When antifluorite Mg2Ge (Fm-3m, cubic) is calculated with DFT-r2SCAN, the net magnetic moment μ is 0.00 μB per atom. We ran DFT-r2SCAN on Cs2K4S3 (P6322) and found that its V/N is 31.9 Å3/atom.